compound & space group & system & method & remark & result \\
\hline
H$_{3}$PO$_{4}$-mediated Si–O bond scission in the SiO$_{2}$ model cluster Si(OH)F$_{2}$-OSiH$_{3}$ in water & - & 1 further explicit water, etchant at 1 mol/L, associative path & ωB97M-V/C-PCM//B3LYP-D4 & this method missed its lab check & Gibbs energy of the reactant complex relative to the separated reactants (25 °C) 26.4 kJ/mol; Gibbs energy of the first intermediate relative to the separated reactants (adduct, 25 °C) 33.2 kJ/mol; Gibbs energy of the second intermediate relative to the separated reactants (adduct, 25 °C) 58.6 kJ/mol; Gibbs energy of the third transition state relative to the separated reactants (Si-O breaks, 25 °C) 59.9 kJ/mol; Gibbs energy of the product complex relative to the separated reactants (25 °C) 35.7 kJ/mol \\
Ru at the fcc Rh Σ9 (221)[1-10] symmetric tilt GB & - & substituting for Rh 3.6 Å from the boundary plane, one solute atom per 0.87 nm² & DFT-r2SCAN & this method missed its lab check & segregation energy from a substitutional site in bulk Rh (negative if bound) -0.05 eV \\
SiO2 on Si3N4 & - & O atom (bonded to 1 Si at 1.66 Å and 1 As at 1.80 Å with an angle of 115°; bonded to the added As; 1.0 Å into the amorphous Si3N4 from the interface) at a Si dangling bond (backed by two N and one O) with As in place of the Si (charge 0; 0.4 Å into the amorphous Si3N4 from the interface) in a stack & r2SCAN ΔSCF on HSE06 geometries & atoms' shifts narrowly missed their lab check; one small model of the interface & core-level O 1s binding-energy shift (relative to the same atom without the defect) -0.61 eV \\
TaBr* to Ta* + Br* step over Al-terminated Al$_{3}$Ta(110) pre-covered by I at 2.9 per nm² & - & 1.4 nm² cell & rev-vdW-DF2 & - & Ta-Br distance in the transition state (breaking bond) 3.48 Å; magnitude of the transition state's imaginary frequency (rigid slab) 33 cm-1; net Bader charge on the adsorbate in the transition state -0.38 e; zero-point correction to the forward barrier -0.01 eV \\
TaC (tantalum(IV) carbide) & Fm-3m, #225 & free-standing (100) slab, 1.34 nm thick,, 6 atomic layers, 300 K, current along [011] & DFT-r2SCAN & not checked against measurements & ballistic conductance per width 16.9 G₀/nm; ballistic conductance per cross-sectional area 0.977 ×10¹⁵ S/m²; ratio to the bulk's ballistic conductance per area 0.910; ratio to the bulk's conductivity (at the same constant relaxation time) 0.837 \\
amorphous 1:4:1 indium-gallium-zinc oxide & - & O atom (bonded to 3 Ga and 1 Zn; 2.94 Å from the defect) at an O vacancy holding one H (charge -1; as H on metal; the missing O was bonded to 2 Ga and 1 Zn; nearest metals Ga at 1.5 Å, Ga at 1.5 Å, Zn at 2.1 Å, Zn at 3.5 Å and Zn at 3.6 Å) & LAK on r2SCAN geometries & such values missed their lab check; a learned potential made the glass; metals trap two of the electrons, and in HSE06 such forms are almost never as stable as charge +1 & quadrupole coupling C_Q of ¹⁷O -2.14 MHz \\
4H-carborundum & - & B–Ge defect pair (B$_\text{Si}$–Ge$_\text{Si}$), 4H polytype, charge 0, spin 1/2, on the hexagonal site of Si and the hexagonal site of Si, about C1 symmetry, nucleus: B with 3 C at 1.64 to 1.67 Å, part of the defect, 2.42 Å from the atom with the most spin & DD-PBE0 on HSE06 geometries & - & isotropic ¹¹B hyperfine coupling a -0.63 MHz; axial ¹¹B hyperfine coupling b (A∥ = a + 2b) 1.78 MHz; quadrupole coupling eQVzz/h of ¹¹B 3.74 MHz; net spin on the atom (in its Voronoi cell) 0.023 electrons \\
Nb (columbium) & Im-3m, #229 & Cr_Nb at the 1/2⟨111⟩ screw dislocation, Burgers vector 1/2⟨111⟩, line along ⟨111⟩, one defect per 8.5 Å of line & DFT-PBEsol & the same calculation in r2SCAN missed its lab check in other metals; only the best place tried, as it's hardly bound or is repelled & binding energy to the dislocation (positive if they attract) 0.02 eV \\
beta-Ga2O3 & C2/m & K on Ga's site, octahedral Ga site, charge -2, no free-carrier scattering, 1e20 defects/cm³, averaged over directions & HSE06 (partly with r2SCAN force constants) + T-matrix and Boltzmann transport & the same calculation in r2SCAN missed its lab check on dopants that give free carriers; the defect's scattering is probably a little low & lattice thermal conductivity at 300 K (free paths limited by boundaries to 20 nm) 4.82 W/(m K); lattice thermal conductivity at 300 K (free paths limited by boundaries to 100 nm) 7.29 W/(m K); lattice thermal conductivity at 300 K (free paths limited by boundaries to 1000 nm) 10.7 W/(m K) \\
gaseous Ga2(C4H7O3)2(Me)4 in the saturated vapor over solid Ga2(C4H7O3)2(Me)4 (C4H7O3 has SMILES COC(=O)C(C)[O-]) & - & molecular crystal, space group P21, 2 formula units per primitive cell & r2SCAN+rVV10//rev-vdW-DF2 & the same calculation in rev-vdW-DF2 missed its lab check on differences between like compounds; melting and decomposition are ignored & mole fraction (at the temperature where the vapor pressure is 1 Torr) 0.98 \\
amorphous 2:3:1 indium-gallium-zinc oxide & - & In atom (bonded to 6 O at 2.13 to 2.29 Å), defect-free, quenched sample 6 & LAK on r2SCAN geometries & such values missed their lab check, which had only other elements; a learned potential made the glass & quadrupole coupling C_Q of ¹¹⁵In 96 MHz \\
antipolar Pbca phase of ZrO$_{2}$ with Zn substituted on 3.12% of the cation sites and 1.56% of the O sites vacant for charge compensation & - & clamped to the polar phase's (111) plane at -2% biaxial strain, in its own lowest orientation, one quasi-random Zr31ZnO63 cell & DFT-r2SCAN & not checked against measurements & energy relative to the polar Pca21 film -14.0 meV per formula unit \\
PdSi (palladium monosilicide) & Pnma, #62 & MnP-type structure, axes b < a < c, in tension along [100], other stresses relaxed & DFT-PBEsol & not checked against measurements; in r2SCAN an instability sets in before the peak & engineering tensile strain at the peak stress 21.4 % \\
non-crystalline Ga-Zn oxide of metal composition Ga:Zn = 1:1 & - & O atom (bonded to 1 Ga and 3 Zn at 1.86 to 2.22 Å), defect-free, quenched sample 3 & LAK on r2SCAN geometries & such values missed their lab check; a learned potential made the glass & quadrupole coupling C_Q of ¹⁷O 3.36 MHz \\
wurtzite GaN & P63mc & Sc on Ga's site next to interstitial H, charge +1 & DFT-r2SCAN & such values missed their lab check & initial-state N 1s binding-energy shift from the perfect crystal (one atom 0.6 Å from the defect's centre) 1.23 eV; initial-state N 1s binding-energy shift from the perfect crystal (mean over 2 atoms 3.0 Å from the defect's centre, the lower in value of 2 sorts there) 0.03 eV; initial-state N 1s binding-energy shift from the perfect crystal (one atom 3.0 Å from the defect's centre, the higher in value of 2 sorts there) 0.08 eV; initial-state N 1s binding-energy shift from the perfect crystal (one atom 3.1 Å from the defect's centre) 0.61 eV; initial-state N 1s binding-energy shift from the perfect crystal (mean over 3 atoms 3.2 Å from the defect's centre) 0.51 eV; initial-state N 1s binding-energy shift from the perfect crystal (mean over 2 atoms 3.3 Å from the defect's centre) 0.44 eV \\
hydroxylated monoclinic HfO2(-111), with 2.3 terminal OH and 2.3 bridging OH per nm² & - & C atom (bonded to O and 3 C; one of 4 alike) of intact adsorbed Hf(OtBu)4, coverage 0.57 per nm² & PBEsol ΔSCF on r2SCAN+rVV10 geometries & not checked against measurements & core-level C 1s binding-energy shift (relative to C bonded to O and 3 C in gaseous Hf(OtBu)4) -0.38 eV \\
cyclo[CH(CH3)CH2CH2CH2CH2] adsorbed on Si-terminated HfSi(210) (axes b < c < a) & - & - & rev-vdW-DF2 & - & longest C-C bond length within the adsorbate 1.55 Å \\
second reaction intermediate for Si–N bond cleavage by HF in the silicon nitride cluster model Si(NH$_{2}$)$_{2}$(OH)-NHSiH$_{3}$ in aqueous solution & - & 2 further explicit waters, etchant at 1 mol/L, associative path; at this point: adduct & B3LYP-D4/C-PCM & - & Si-N distance (bond to the leaving group) 1.731 Å \\
ZrCl4 adsorbed on α-cristobalite SiO2(101) with 4.9 Si-H per nm² & - & coverage 0.61 per nm², intact & r2SCAN+rVV10 & - & net Bader charge on the adsorbate -0.01 e; vacuum level shift on adsorption 0.46 eV \\
the reaction CH2CCC* → CHCCC* + H* on Sc/Si-terminated ScSi(010) (axes c < a < b) & - & - & optB88-vdW//rev-vdW-DF2 & the same calculation in rev-vdW-DF2 missed its lab check & activation barrier from the adsorbed reactant 1.10 eV \\
the reaction SiFN(CH3)2* → SiN(CH3)2* + F* on Si/Ti-terminated C54-TiSi2(131) (axes a < b < c) & - & - & harmonic transition-state theory on optB88-vdW//rev-vdW-DF2 & the same calculation in rev-vdW-DF2 missed its lab check on barriers & log10 of the forward rate constant in s⁻¹ (200 °C) 11.6; log10 of the forward rate constant in s⁻¹ (300 °C) 11.8; log10 of the forward rate constant in s⁻¹ (400 °C) 12.0; log10 of the backward rate constant in s⁻¹ (300 °C, per site at unit coverages) 5.7 \\
the reaction cyclo[CCCHCHCH]* → CHCHCCCH* on Co/Si-terminated CoSi2(110) & - & - & r2SCAN+rVV10//rev-vdW-DF2 & not checked against measurements; the surface itself rearranges & reaction energy (each species adsorbed separately) 0.66 eV \\
ZnTe (zinc telluride) & - & substitutional O on the Te site (O$_\text{Te}$), neutral, O relaxed off the site & r2SCAN + T-matrix and Boltzmann transport & this method missed its lab check & threshold defect concentration (lowering the lattice thermal conductivity at 300 K by 10%) 5e+18 cm⁻³; threshold defect concentration (lowering the lattice thermal conductivity at 300 K by 50%) 7.4e+19 cm⁻³ \\
gaseous RuF3(OH) & - & name: trifluoro(hydroxo)ruthenium & G0W0@ωB97X-D3(BJ)//ωB97X-D3(BJ) & not checked against measurements; a ground state's spin is unsure & binding energy of occupied level 19 (counted from the highest, with levels of like energy grouped) 19.1 eV; binding energy of occupied level 20 (counted from the highest, with levels of like energy grouped) 31.4 eV; binding energy of occupied level 21 (counted from the highest, with levels of like energy grouped) 32.2 eV; binding energy of occupied level 22 (counted from the highest, with levels of like energy grouped) 35.6 eV; binding energy of occupied level 23 (counted from the highest, with levels of like energy grouped) 36.4 eV \\
the reaction Co(iPr-amd)2* → Co(CH3CH(CH2)NC(CH3)NCH(CH3)CH3)(iPr-amd)* + H* on Co/Si-terminated CoSi(100) precovered with 20.5 Co per nm² & - & 1.56 nm² cell, iPr-amd: N,N'-diisopropylacetamidinate & harmonic transition-state theory on optB88-vdW//rev-vdW-DF2 & the same calculation in rev-vdW-DF2 missed its lab check on clean surfaces' barriers; may be too fast, as any rise to the separated fragments isn't counted & log10 of the forward rate constant in s⁻¹ (200 °C) 6.2; log10 of the forward rate constant in s⁻¹ (300 °C) 7.3; log10 of the forward rate constant in s⁻¹ (400 °C) 8.1; log10 of the reaction probability per collision from the gas (300 °C) 0.0 \\
isolated Co adatom on Al(111) under 3% biaxial tensile strain & - & - & transition-state theory on PBEsol & not checked against measurements; the adatom is metastable, as it's lower once it enters or rearranges the surface; it's partly embedded in the top layer; the prefactor is assumed, and may be tenfold off; only a scale, as the barrier is under 3 kT & rate per path of exchange with a surface atom (25 °C) 6.2e+12 s⁻¹; rate per path of exchange with a surface atom (100 °C) 7.8e+12 s⁻¹; rate per path of exchange with a surface atom (250 °C) 1.1e+13 s⁻¹; rate per path of exchange with a surface atom (400 °C) 1.4e+13 s⁻¹ \\
AlN (aluminium nitride) & - & O–Zn defect pair (O$_\text{N}$–Zn$_\text{Al}$), charge +1, spin 1/2, about Cs symmetry, nucleus: N with 4 Al at 1.89 Å, 2.95 Å from the atom with the most spin, mean of 2 alike & DFT-HSE06 & - & isotropic ¹⁴N hyperfine coupling a 1.91 MHz; axial ¹⁴N hyperfine coupling b (A∥ = a + 2b) 2.48 MHz; quadrupole coupling eQVzz/h of ¹⁴N 0.33 MHz; field-gradient asymmetry η 0.16; net spin on the atom (in its Voronoi cell) 0.044 electrons; net s spin on the atom (in its PAW sphere) 0.001 electrons \\
atomic H adsorbed on Si-terminated NiSi$_{2}$(111) precovered with 13.0 Si per nm² & - & 1.15 nm² cell & RPBE//rev-vdW-DF2 & the same calculation in rev-vdW-DF2 missed its lab check on clean surfaces & formation energy (against H2(g)) -0.26 eV; change in adsorption energy from the clean surface (positive if weaker) -0.04 eV \\
gaseous Ta(vinyl)F4 & - & name: tetrafluoro(vinyl)tantalum & G0W0@ωB97X-D3(BJ)//ωB97X-D3(BJ) & not checked against measurements & binding energy of occupied level 13 (counted from the highest, with levels of like energy grouped) 17.6 eV; binding energy of occupied level 14 (counted from the highest, with levels of like energy grouped) 19.7 eV; binding energy of occupied level 15 (counted from the highest, with levels of like energy grouped) 25.0 eV; binding energy of occupied level 16 (counted from the highest, with levels of like energy grouped) 36.1 eV; binding energy of occupied level 17 (counted from the highest, with levels of like energy grouped) 36.9 eV \\
Zn-Ti co-doped h-BN-like GaN (16.7% Zn, 16.7% Ti of cation sites), constrained to be planar & - & clamped to the wurtzite phase's (0001) plane at +2% biaxial strain, one quasi-random Ga32Zn8Ti8N48 cell & DFT-r2SCAN & not checked against measurements & energy relative to the wurtzite film 316.1 meV per formula unit \\
amorphous Y2O3 & - & one H2 molecule, at one cell's bottleneck, in a ring of 3 Y and 3 O atoms, centred 1.81 Å from the nearest atom of the undisturbed glass, closest contact H to Y 2.10 Å & r2SCAN+rVV10 & not checked against measurements; a learned potential made the glass; for the intact gas, which may also react with the glass & barrier to permeation (highest point of the easiest path through the glass, relative to the free gas) 1.55 eV; barrier to diffusion (highest point of the easiest path through the glass, relative to the lowest site) 1.48 eV; zero-point correction to the barrier to permeation 0.22 eV \\
CoAl & Pm-3m & Br trapped at a vacancy of Al, Br next to 8 Co and 6 Al, including the vacancy's formation, Br taken from HBr with release of H2, removed Al referred to the pure element & RPBE on rescaled r2SCAN geometries & not checked against measurements; run without spin, though r2SCAN would give the crystal moments & solution energy (without zero-point energy) 5.99 eV; solution energy (with zero-point energy from r2SCAN) 5.99 eV \\